barium tellurite in P2_1/m, hole transport
functional: r²SCAN+SOC
absolute Seebeck coefficient S(T = 600 K) at doping level N = 1e+18 cm⁻³: 757 μV/K
absolute Seebeck coefficient S(T = 600 K) at doping level N = 1e+19 cm⁻³: 559 μV/K
absolute Seebeck coefficient S(T = 600 K) at doping level N = 1e+20 cm⁻³: 360 μV/K
absolute Seebeck coefficient S(T = 600 K) at doping level N = 1e+21 cm⁻³: 160 μV/K

LiAlSiO4·H2O in Pna2_1, hole transport
functional: HSE06+SOC
remark: The holes are so heavy that they may hop rather than move in bands, which the calculation assumes
absolute Seebeck coefficient S(T = 600 K) at doping level N = 1e+18 cm⁻³: 818 μV/K
absolute Seebeck coefficient S(T = 600 K) at doping level N = 1e+19 cm⁻³: 619 μV/K
absolute Seebeck coefficient S(T = 600 K) at doping level N = 1e+20 cm⁻³: 421 μV/K
absolute Seebeck coefficient S(T = 600 K) at doping level N = 1e+21 cm⁻³: 223 μV/K

AuCu3S2 in P1, n-type conduction
functional: r²SCAN+SOC
remark: The undoped crystal's own electrons and holes change the coefficient by 10 μV/K or more up to 10¹⁸ per cm³ at 600 K and up to 10¹⁹ at 900 K, and the second set's often at heavier doping and lower temperature too. Those values hang on the gap, and on giving electrons and holes the same relaxation time. r2SCAN usually makes a gap too narrow. HSE06 gives these bands a gap of 1.12 eV
absolute Seebeck coefficient S(T = 600 K) at doping level N = 1e+18 cm⁻³: -455 μV/K
absolute Seebeck coefficient S(T = 600 K) at doping level N = 1e+19 cm⁻³: -354 μV/K
absolute Seebeck coefficient S(T = 600 K) at doping level N = 1e+20 cm⁻³: -176 μV/K
absolute Seebeck coefficient S(T = 600 K) at doping level N = 1e+21 cm⁻³: -54 μV/K

C18H26K2N2O4S4 in P-1, hole transport
functional: HSE06+SOC
remark: The holes are so heavy that they may hop rather than move in bands, which the calculation assumes
absolute Seebeck coefficient S(T = 600 K) at doping level N = 1e+18 cm⁻³: 733 μV/K
absolute Seebeck coefficient S(T = 600 K) at doping level N = 1e+19 cm⁻³: 535 μV/K
absolute Seebeck coefficient S(T = 600 K) at doping level N = 1e+20 cm⁻³: 336 μV/K
absolute Seebeck coefficient S(T = 600 K) at doping level N = 1e+21 cm⁻³: 135 μV/K